| Compound | Case | Method | Remark | Result |
|---|---|---|---|---|
| dissociation of adsorbed Al(CH3CH(CH2)CH3) into adsorbed Al and adsorbed CH3CH(CH2)CH3 on the Al-terminated Ni2Al3(10-11) surface | - | harmonic transition-state theory on optB88-vdW//rev-vdW-DF2 | the same calculation in rev-vdW-DF2 missed its lab check on barriers | log10 k_fwd (s⁻¹) at 200 °C 3.2; log10 k_fwd (s⁻¹) at 300 °C 4.9; log10 k_fwd (s⁻¹) at 400 °C 6.1; log10 of the reverse rate constant in s⁻¹ at 300 °C, per site at unit coverages 2.6 |
| CH3C(CH)NC(CH2)NC(CH2)CH3* → CH3C(CH)NC(CH2)NC(CH2)CH2* + H* on Al/Cu-terminated η2-CuAl(001) (axes b < c < a) | - | harmonic transition-state theory on RPBE//rev-vdW-DF2 | - | log10 k_fwd (s⁻¹) at 200 °C 1.1; log10 k_fwd (s⁻¹) at 300 °C 3.0; log10 k_fwd (s⁻¹) at 400 °C 4.5; log10 of the reverse rate constant in s⁻¹ at 300 °C, per site at unit coverages 8.6 |
| splitting of CNH2* into NH2* + C* on Mo/Si mixed-terminated MoSi2(110) (tetragonal phase) | - | harmonic transition-state theory on r2SCAN+rVV10//rev-vdW-DF2 | the same calculation in rev-vdW-DF2 missed its lab check on barriers | log10 k_fwd (s⁻¹) at 200 °C -0.4; log10 k_fwd (s⁻¹) at 300 °C 2.1; log10 k_fwd (s⁻¹) at 400 °C 3.9; log10 of the reverse rate constant in s⁻¹ at 300 °C, per site at unit coverages -1.1 |
| *CH2CHCHCH → *CH2CHCCH + *H over Ir(100) | - | harmonic transition-state theory on r2SCAN+rVV10//rev-vdW-DF2 | the same calculation in rev-vdW-DF2 missed its lab check on barriers | log10 k_fwd (s⁻¹) at 200 °C 10.9; log10 k_fwd (s⁻¹) at 300 °C 11.3; log10 k_fwd (s⁻¹) at 400 °C 11.6; log10 of the reverse rate constant in s⁻¹ at 300 °C, per site at unit coverages 6.1 |
| reaction RuO(cymene)* → RuO* + cymene* on Ru(10-11) | cymene: p-cymene | harmonic transition-state theory on RPBE//rev-vdW-DF2 | an adsorbate's ring lies on the surface, and has nearly left its metal; the barrier may be far too high, as the path may not begin at the reactant's lowest pose | log10 k_fwd (s⁻¹) at 200 °C 5.5; log10 k_fwd (s⁻¹) at 300 °C 6.8; log10 k_fwd (s⁻¹) at 400 °C 7.8 |
| the reaction Me-amd* → CH3CNCH3* + CH3N* on Co/Si-terminated CoSi2(110) | Me-amd: N,N'-dimethylacetamidinate | harmonic transition-state theory on RPBE//rev-vdW-DF2 | - | log10 k_fwd (s⁻¹) at 200 °C 2.2; log10 k_fwd (s⁻¹) at 300 °C 4.0; log10 k_fwd (s⁻¹) at 400 °C 5.2; log10 of the reverse rate constant in s⁻¹ at 300 °C, per site at unit coverages -3.3 |
| SiH2Cl2* → SiHCl2* + H* on Si-terminated RhSi(011) (MnP type, b < a < c) with 8.8 Cl nm⁻² preadsorbed | A = 1.58 nm² | harmonic transition-state theory on rev-vdW-DF2 | this method missed its lab check on clean surfaces' barriers | log10 k_fwd (s⁻¹) at 200 °C 3.1; log10 k_fwd (s⁻¹) at 300 °C 4.5; log10 k_fwd (s⁻¹) at 400 °C 5.5; log10(reaction probability per collision from the gas) at 300 °C, site blocking by the layer ignored -9.1 |
| reaction Ru(C6H6)(chd)* → Ru(chd)* + C6H6* on Al-terminated RuAl(100) precovered with 1.9 CH3CH(CH2)CH3 per nm² | 1.61 nm² cell, chd: 1,3-cyclohexadiene | harmonic transition-state theory on r2SCAN+rVV10//rev-vdW-DF2 | the same calculation in rev-vdW-DF2 missed its lab check on clean surfaces' barriers; only an estimate, as no saddle converged; may be too fast, as any rise to the separated fragments isn't counted | log10 k_fwd (s⁻¹) at 200 °C -0.9; log10 k_fwd (s⁻¹) at 300 °C 1.7; log10 k_fwd (s⁻¹) at 400 °C 3.5; log10(reaction probability per collision from the gas) at 300 °C, site blocking by the layer ignored -10.6 |
| *CH3C(O)2CHC(O)O → *CH3C(O)2CHCO + *O over Rh(100) | - | harmonic transition-state theory on r2SCAN+rVV10//rev-vdW-DF2 | the same calculation in rev-vdW-DF2 missed its lab check on barriers | log10 k_fwd (s⁻¹) at 200 °C 1.0; log10 k_fwd (s⁻¹) at 300 °C 3.2; log10 k_fwd (s⁻¹) at 400 °C 4.8; log10 of the reverse rate constant in s⁻¹ at 300 °C, per site at unit coverages 0.5 |
| reaction Al(N(CH3)2)2(Me-amd)* → Al(N(CH3)2)(Me-amd)* + N(CH3)2* on Al/Cu-terminated θ-CuAl2(101) | Me-amd: N,N'-dimethylacetamidinate | harmonic transition-state theory on optB88-vdW//rev-vdW-DF2 | the same calculation in rev-vdW-DF2 missed its lab check on barriers | log10 k_fwd (s⁻¹) at 200 °C 9.4; log10 k_fwd (s⁻¹) at 300 °C 10.5; log10 k_fwd (s⁻¹) at 400 °C 11.3; log10 of the reverse rate constant in s⁻¹ at 300 °C, per site at unit coverages 5.2; common logarithm of the reaction probability per molecule striking the surface from the gas at 300 °C 0.0 |
| the reaction Mo(cyclo[C(CH2)CHCHCHCHCH])* → Mo* + cyclo[C(CH2)CHCHCHCHCH]* on Mo(110) | - | harmonic transition-state theory on rev-vdW-DF2 | this method missed its lab check on barriers; an adsorbate's ring lies on the surface, and has nearly left its metal | log10 k_fwd (s⁻¹) at 200 °C 5.9; log10 k_fwd (s⁻¹) at 300 °C 7.1; log10 k_fwd (s⁻¹) at 400 °C 7.9 |
| reaction TaH3Cp2* → TaH3(Cp)* + (Cp)* on N-terminated ε-TaN(10-11) | - | harmonic transition-state theory on r2SCAN+rVV10//rev-vdW-DF2 | the same calculation in rev-vdW-DF2 missed its lab check on barriers; an adsorbate's ring lies on the surface, and has nearly left its metal; it probably has a faster way to split | log10 k_fwd (s⁻¹) at 200 °C 8.0; log10 k_fwd (s⁻¹) at 300 °C 9.0; log10 k_fwd (s⁻¹) at 400 °C 9.7 |
| reaction ZrF4* + Al* → ZrF3* + AlF* on Al-terminated D023-ZrAl3(110) | - | harmonic transition-state theory on RPBE//rev-vdW-DF2 | the saddle is only one stage's, and another may be higher; DFT didn't follow the whole path | log10 k_fwd (s⁻¹ per site, unit coverages) at 200 °C -0.4; log10 k_fwd (s⁻¹ per site, unit coverages) at 300 °C 1.9; log10 k_fwd (s⁻¹ per site, unit coverages) at 400 °C 3.6; log10 of the reverse rate constant in s⁻¹ at 300 °C, per site at unit coverages 6.6 |
| *BN(C(CH3)(NCH3))(CH3) dissociation to *Me-amd + *B on Co(0001) | Me-amd: N,N'-dimethylacetamidinate | harmonic transition-state theory on rev-vdW-DF2 | this method missed its lab check on barriers | log10 k_fwd (s⁻¹) at 200 °C -3.5; log10 k_fwd (s⁻¹) at 300 °C -0.7; log10 k_fwd (s⁻¹) at 400 °C 1.2; log10 of the reverse rate constant in s⁻¹ at 300 °C, per site at unit coverages 9.5 |
| the reaction TiI4* + Al* → TiI3* + AlI* on Al-terminated Al3Ti(110) precovered with 17.1 Al per nm² | 1.4 nm² cell | harmonic transition-state theory on rev-vdW-DF2 | this method missed its lab check on clean surfaces' barriers; an adsorbed state may be short-lived; it may split as it lands; the surface itself rearranges; the layer rearranges into a higher form than its reference, and a lower one may exist; only an estimate, as no saddle converged; may be too fast, as any rise to the separated fragments isn't counted | log10 k_fwd (s⁻¹ per site, unit coverages) at 200 °C 12.1; log10 k_fwd (s⁻¹ per site, unit coverages) at 300 °C 12.1; log10 k_fwd (s⁻¹ per site, unit coverages) at 400 °C 12.2 |
| reaction Ni(CH2CHCH2)* → Ni* + CH2CHCH2* on Ni/Si-terminated NiSi(010) (axes b < a < c) | - | harmonic transition-state theory on RPBE//rev-vdW-DF2 | only an estimate, as no saddle converged | log10 k_fwd (s⁻¹) at 200 °C 6.2; log10 k_fwd (s⁻¹) at 300 °C 7.5; log10 k_fwd (s⁻¹) at 400 °C 8.3; log10 of the reverse rate constant in s⁻¹ at 300 °C, per site at unit coverages 8.7 |
| the reaction Ni(tmeda)Cl* + AlH3Cl* → NiH(tmeda)Cl* + AlH2Cl* on Al-terminated NiAl(100) | tmeda: tetramethylethylenediamine | harmonic transition-state theory on r2SCAN+rVV10//rev-vdW-DF2 | the same calculation in rev-vdW-DF2 missed its lab check on barriers | log10 k_fwd (s⁻¹ per site, unit coverages) at 200 °C 12.8; log10 k_fwd (s⁻¹ per site, unit coverages) at 300 °C 12.8; log10 k_fwd (s⁻¹ per site, unit coverages) at 400 °C 12.9; log10 of the reverse rate constant in s⁻¹ at 300 °C, per site at unit coverages 11.2 |
| H elimination from adsorbed cyclo[CH2CH2CH2CH2CH2] to adsorbed cyclo[CH2CH2CH2CH2CH] plus adsorbed H on the Si-terminated Mo5Si3(110) surface | - | harmonic transition-state theory on rev-vdW-DF2 | this method missed its lab check on barriers | log10 k_fwd (s⁻¹) at 200 °C 2.3; log10 k_fwd (s⁻¹) at 300 °C 3.9; log10 k_fwd (s⁻¹) at 400 °C 5.0; log10 of the reverse rate constant in s⁻¹ at 300 °C, per site at unit coverages 2.5; common logarithm of the reaction probability per molecule striking the surface from the gas at 300 °C -8.1 |
| reaction Ti(CH3)2Cp2* → Ti(CH3)2(Cp)* + (Cp)* on Si-terminated C54-TiSi2(111) precovered with 5.5 I per nm² | A = 1.82 nm² | harmonic transition-state theory on optB88-vdW//rev-vdW-DF2 | the same calculation in rev-vdW-DF2 missed its lab check on clean surfaces' barriers; the surface itself rearranges; DFT didn't follow the whole path; may be too fast, as any rise to the separated fragments isn't counted | log10 k_fwd (s⁻¹) at 200 °C -2.3; log10 k_fwd (s⁻¹) at 300 °C 0.3; log10 k_fwd (s⁻¹) at 400 °C 2.1 |
| the reaction Hf(cyclo[CCHCHCHCH])(NH)Cl* → Hf(cyclo[CCHCHCHCH])Cl* + NH* on Hf/N-terminated HfN(100) | - | harmonic transition-state theory on r2SCAN+rVV10//rev-vdW-DF2 | the same calculation in rev-vdW-DF2 missed its lab check on barriers | log10 k_fwd (s⁻¹) at 200 °C -9.1; log10 k_fwd (s⁻¹) at 300 °C -5.3; log10 k_fwd (s⁻¹) at 400 °C -2.6; log10 of the reverse rate constant in s⁻¹ at 300 °C, per site at unit coverages 8.4 |
| *BBr2 → *BBr + *Br over W(110) | - | harmonic transition-state theory on optB88-vdW//rev-vdW-DF2 | the same calculation in rev-vdW-DF2 missed its lab check on barriers | log10 k_fwd (s⁻¹) at 200 °C 12.2; log10 k_fwd (s⁻¹) at 300 °C 12.2; log10 k_fwd (s⁻¹) at 400 °C 12.3; log10 of the reverse rate constant in s⁻¹ at 300 °C, per site at unit coverages 2.2 |
| *Mo(NH2)(CO)5 → *Mo(NH2)(CO)4 + *CO on β-Mo2N(001) (Mo/N-terminated) | - | harmonic transition-state theory on optB88-vdW//rev-vdW-DF2 | the same calculation in rev-vdW-DF2 missed its lab check on barriers; only an estimate, as no saddle converged | log10 k_fwd (s⁻¹) at 200 °C 11.9; log10 k_fwd (s⁻¹) at 300 °C 12.1; log10 k_fwd (s⁻¹) at 400 °C 12.2 |
| reaction Si2Cl6* → 2 SiCl3* on Si-terminated TaSi2(10-12) precovered with 11.8 Si per nm² | A = 1.53 nm² | harmonic transition-state theory on rev-vdW-DF2 | this method missed its lab check on clean surfaces' barriers; may be too fast, as any rise to the separated fragments isn't counted | log10 k_fwd (s⁻¹) at 200 °C -2.6; log10 k_fwd (s⁻¹) at 300 °C 0.1; log10 k_fwd (s⁻¹) at 400 °C 2.0; common logarithm of the reaction probability per molecule striking the surface from the gas at 300 °C -11.4 |
| reaction Co(Me-amd)2* → Co(CH3NC(CH3)NCH2)(Me-amd)* + H* on Co/Si-terminated CoSi(100) precovered with 6.4 Cl per nm² | 1.56 nm² cell, Me-amd: N,N'-dimethylacetamidinate | harmonic transition-state theory on optB88-vdW//rev-vdW-DF2 | the same calculation in rev-vdW-DF2 missed its lab check on clean surfaces' barriers; the barrier may be far too high, as the path may not begin at the reactant's lowest pose; the surface itself rearranges; the layer rearranges into a higher form than its reference, and a lower one may exist; the barrier may be too low, as DFT didn't follow the whole path; may be too fast, as any rise to the separated fragments isn't counted | log10 k_fwd (s⁻¹) at 200 °C 3.9; log10 k_fwd (s⁻¹) at 300 °C 5.5; log10 k_fwd (s⁻¹) at 400 °C 6.7; log10(reaction probability per collision from the gas) at 300 °C, site blocking by the layer ignored 0.0 |
| reaction Ti(CH3)Cl3* → Ti(CH3)Cl2* + Cl* on Al-terminated γ-TiAl(110) precovered with 6.6 C2H5 per nm² | A = 1.37 nm² | harmonic transition-state theory on rev-vdW-DF2 | this method missed its lab check on clean surfaces' barriers; the surface itself rearranges; an adsorbed state may be short-lived; the barrier may be far too high, as the path may not begin at the reactant's lowest pose; the layer rearranges into a higher form than its reference, and a lower one may exist; may include a further rebuilding of the surface; the barrier may be far too high, as the top wasn't joined to the reactant; no saddle, as the path falls straight to the products; may be too fast, as any rise to the separated fragments isn't counted | log10 k_fwd (s⁻¹) at 200 °C -8.7; log10 k_fwd (s⁻¹) at 300 °C -5.6; log10 k_fwd (s⁻¹) at 400 °C -3.4 |
| *TiF3 → *TiF2 + *F on the Si/Ti-terminated Ti5Si3(0001) facet | - | harmonic transition-state theory on optB88-vdW//rev-vdW-DF2 | the same calculation in rev-vdW-DF2 missed its lab check on barriers; the program warned about an electronic state | log10 k_fwd (s⁻¹) at 200 °C 6.5; log10 k_fwd (s⁻¹) at 300 °C 7.6; log10 k_fwd (s⁻¹) at 400 °C 8.3; log10 of the reverse rate constant in s⁻¹ at 300 °C, per site at unit coverages 4.3 |
| reaction Ni(CH2CHCH2)(Cp)* + H* → Ni(Cp)* + CH3CHCH2* on Si-terminated NiSi2(111) precovered with 5.2 H per nm² | A = 1.15 nm² | harmonic transition-state theory on RPBE//rev-vdW-DF2 | the barrier may be too high, as the path starts above the reactants' lowest state; a lower path, on which other bonds change too, may exist; the path may rise further; only an estimate, as no saddle converged; may be too fast, as any rise to the separated fragments isn't counted | log10 k_fwd (s⁻¹ per site, unit coverages) at 200 °C -4.7; log10 k_fwd (s⁻¹ per site, unit coverages) at 300 °C -1.5; log10 k_fwd (s⁻¹ per site, unit coverages) at 400 °C 0.7 |
| RhCl(CO)2* → Rh(CO)2* + Cl* on Rh-precovered Al/Rh-terminated RhAl(110) (15.8 Rh/nm²) | A = 1.01 nm² | harmonic transition-state theory on optB88-vdW//rev-vdW-DF2 | the same calculation in rev-vdW-DF2 missed its lab check on clean surfaces' barriers; the surface itself rearranges; may be too fast, as any rise to the separated fragments isn't counted | log10 k_fwd (s⁻¹) at 200 °C 11.3; log10 k_fwd (s⁻¹) at 300 °C 11.5; log10 k_fwd (s⁻¹) at 400 °C 11.6 |
| reaction SiH3Cl* → SiH2Cl* + H* on Si-terminated IrSi(011) (axes b < a < c) precovered with 7.6 Si per nm² | A = 1.57 nm² | harmonic transition-state theory on RPBE//rev-vdW-DF2 | the reactant is unbound in this method, so this means little | log10 k_fwd (s⁻¹) at 200 °C 8.9; log10 k_fwd (s⁻¹) at 300 °C 9.4; log10 k_fwd (s⁻¹) at 400 °C 9.7 |